Calculated properties

According to DD-RSH-CAM, I_Se in orthorhombic GeSe (remark: this charge state isn't settled) has a dNN(I–Ge) at q = +1 of 2.81 angstrom, a distance of the I atom from the lattice site, charge +1 of 0.06 angstrom, a dNN(I–Ge) at q = -1 of 2.75 angstrom and a distance of the I atom from the lattice site, charge -1 of 0.05 angstrom.